Q: What does PBE give for the beta-silicon nitride(0001) surface (7.3 Å film)?
A: The electron affinity is 3.87 eV.
In the lab, Si3N4 (amorphous) shows an electron affinity of 2 eV.

Q: What does PBE give for Al₂As₅Ga₂In in Cm, No. 8?
A: The shortest distance between two atoms is 2.471 Å.

Q: What does PBE+D3(BJ) give for a sheet of Hf2Te3S3 in Pm (1 layer) (remark: doubtful)?
A: The work function is 4.71 eV.

Q: What does HSE06@PBE give for a (1 0 0) slab of yttrium tantalate (YTaO₄) in I-4m2, No. 119 (6.0 Å film)?
A: The ionization potential is 6.80 eV.

Task: estimate the PBE result for AlInN₁₀Sc₈ in P-1, No. 2.
Answer: mean electron mass 0.33 electron masses

Task: estimate the PBEsol result for Cd₄Se₃Te in P-43m, No. 215.
Answer: bulk modulus 49 GPa

Q: What does PBE give for a neutral Cu interstitial in NbFeSb in F-43m (24-atom cell) (remark: doubtful: the moment doesn't fit the electron count, so bands are partly filled on this k-mesh)?
A: The net spin moment of the cell is 0.633 μB and the largest spin moment on one atom is 0.120 μB.

Q: What does r2SCAN give for the (110) surface of ZnSnSb2 in I-42d (4.4 Å film)?
A: The mean distance to the nearest neighbour is 2.667 Å, the distance between the film's outermost nuclei is 2.974 Å and the shortest distance between two atoms is 2.602 Å.

Q: What does PBEsol give for the Ge₅NbSiW₂(0 1 0) surface in Cm, No. 8 (7.0 Å film)?
A: The work function is 4.36 eV.

Task: estimate the SevenNet-l3i5+D3(BJ) (machine-learned potential) result for Na3Li3CdBr8 in C2/m.
Answer: bulk modulus 24 GPa

Task: estimate the PBE result for Al₃N₈Sc₃Y₂ in Pmm2, No. 25.
Answer: energy of formation -1.37 eV per atom

Q: What does PBE+D3(BJ) give for MgSn5O6 in Pm?
A: The mean spacing of the layers is 4.734 Å.

Q: What does PBE give for the point defect Mn_W (site 4 of 4) in Ni₃W₄ in Fmm2, No. 42 (25% Mn)?
A: The density of states within about 0.4 eV of the Fermi level is 0.918 states/eV per atom, the spin polarisation near the Fermi level is -6.26 %, the net spin moment of the cell is 2.617 μB and the largest spin moment on one atom is 2.408 μB.

Q: What does PBE give for the S₄SnTi(1 1 0) surface in Imma, No. 74 (10.2 Å film)?
A: The surface energy is 0.22 J/m².

Q: What does PBE give for the Al₂GaIn₂Sb₅(11-20) surface in R3m, No. 160 (9.0 Å film)?
A: The ionization potential is 4.69 eV.

Q: What does PBEsol give for a neutral Li vacancy (site 1 of 5) in Li5PCl2 in P2/m (32-atom cell, from the pure elements)?
A: The defect formation energy is 1.98 eV.